Within a collision-limit estimate on ωB97M(2)//PBE0-D3(BJ), the gas-phase reaction SnCl2(NH3) → SnCl2 + NH3 (remark: not checked against measurements) is found to have a log10 of an upper bound on the high-pressure rate constant in s⁻¹ at 200 °C of 7.2, a log10 of an upper bound on the high-pressure rate constant in s⁻¹ at 300 °C of 8.8 and a log10 of an upper bound on the high-pressure rate constant in s⁻¹ at 400 °C of 10.0.
Within hybrid DFT (HSE06), a regular Zn-O bond near the interface of amorphous Al2O3 on amorphous InGa3Zn2O8 (0.5 Å into the amorphous InGa3Zn2O8 from interface 2, total charge 0, reaction: among the atoms of Zn-O + H2O, a step that breaks O-Al, Al-O and O-H and forms In-O, O-Al and O-H) (remark: one path at one site in one model; a more direct path may be much lower; not checked against measurements) is found to have an activation energy of the forward reaction of 0.53 eV and a backward barrier of 0.28 eV.
An O atom (bonded to 1 In, 1 Ga and 2 Zn; 3.61 Å from the defect) at an O vacancy (charge 0; the missing O was bonded to 1 In and 3 Zn; nearest metals In at 1.6 Å, Zn at 1.8 Å, Zn at 2.2 Å, Zn at 2.6 Å and In at 3.2 Å) in a-InGaZnO₄ was studied in DFT (r2SCAN) (remark: such values missed their lab check; a learned potential made the glass), where its ¹⁷O NMR quadrupolar coupling parameter C_Q equals -3.00 MHz and its quadrupolar asymmetry equals 0.20.
the first transition state in the aqueous cleavage of the Si-O bond of Si(OSiH3)2F-OSiH3 (a cluster model of SiO2) by F⁻ with NH4⁺ (3 further explicit waters, etchant at 1 mol/L, its parts already together, associative path; at this point: Si-F forms) was studied in ωB97M-V/SMD//B3LYP-D4, where its WBI of the Si–O bond to the leaving group equals 0.72, its intrinsic atomic orbital (IAO) charge on the Si center equals 1.97 e, its leaving-oxygen IAO charge equals -1.02 e and its Wiberg bond order of the Si–F bond being formed equals 0.15.
Within RPBE//r²SCAN+rVV10, the reaction Cd* + F* + HCl(g) → CdCl* + HF(g) at a top Cd atom (originally bonded to 7 F) on CdF2(111) (1.50 nm² cell) (remark: not checked against measurements) is found to have a reaction energy of ligand uptake of -0.52 eV.
Within rev-vdW-DF2 on r²SCAN+rVV10 geometries, one Cl2 molecule in amorphous SiO2 of low density (remark: not checked against measurements; the glass is a bond-switching model) is found to have a solution energy at the most stable site (relative to the free gas, negative if bound, median of 5 cells) of -0.48 eV.
Within TASK on r²SCAN geometries, InGaZnO4 (R3m) with W on 25% of the In sites (3.1×10²¹ cm⁻³) (crystal with Ga and Zn in separate layers, periodic array of neutral dopants, at the undoped r2SCAN lattice, no spin-orbit coupling) (remark: not checked against measurements; dopant states pin the Fermi level, so the carrier count is an estimate) is found to have a lowest majority-spin CBM sublevel shift (doped minus undoped) of -0.217 eV, a spectral weight of the lowest majority-spin level of the split conduction band minimum of 37 %, a shift ΔE of the second-lowest CBM-derived majority-spin level upon doping of 0.297 eV and a spectral weight of the second-lowest level into which the conduction band edge splits (majority spin) of 60 %.
indium sulfide (In₃S₄) (space group Fd-3m) (r²SCAN geometry) was studied in PBEsol + Boltzmann transport with a constant mean free path (remark: not checked against measurements), where its three-axis average of the transverse orbital MR at a field-mean free path product of 100 T nm equals 0.26 %, its three-axis average of the transverse orbital MR at a field-mean free path product of 1000 T nm equals 12 %, its longitudinal Lorentz-force magnetoresistance Δρ/ρ_0 (three-axis mean, B × mean free path = 100 T nm) equals 0.26 % and its longitudinal Lorentz-force magnetoresistance Δρ/ρ_0 (three-axis mean, B × mean free path = 1000 T nm) equals 9.6 %.
Within B3LYP-D4/C-PCM, the third transition state in the aqueous cleavage of the Si-Si bond of SiH2(SiH3)-SiH3 (a cluster model of silicon) by F⁻ (3 further explicit waters, etchant at 1 mol/L, associative path; at this point: Si-O forms and H transfer) is found to have a Si–Si(leaving group) distance of 4.328 Å, an imag. freq. (abs. value) of 788 cm-1, a Si-O distance (forming bond) of 2.113 Å and an entering group–reaction centre–leaving group angle of 42 °.
Within r²SCAN+rVV10//rev-vdW-DF2, the reaction RhO(CH2CHCHCH2)* → Rh(CH2CHCHCH2)* + O* on Rh(111) (remark: the same calculation in rev-vdW-DF2 missed its lab check; the saddle has no imaginary mode on a rigid slab; DFT didn't follow the whole path; the slab's lower magnetic state isn't used) is found to have an energy barrier for the surface reaction from the adsorbed initial state of 0.03 eV.
Within HSE06 on r²SCAN geometries, a Zn atom (bonded to 4 O; 3.82 Å from the defect) at interstitial H (charge -1; as a hydroxyl; nearest metals Zn at 2.3 Å, Zn at 2.4 Å, Zn at 2.5 Å, In at 2.8 Å and Zn at 3.0 Å) in amorphous In-Zn-O with In:Zn = 1:2 (remark: such values missed their lab check; a learned potential made the glass; metals trap two of the electrons, and in HSE06 such forms are almost never as stable as charge +1) is found to have a ⁶⁷Zn C_Q of -11.6 MHz.
an isolated neutral B–W atom pair (lowest-energy electronic solution found, head-on encounter, energy as E_CM) was studied in scalar-relativistic ωB97M-V (remark: not checked against measurements), where its closest-approach distance at 1000 eV equals 0.4153 Å and its closest-approach distance at 3000 eV equals 0.271 Å.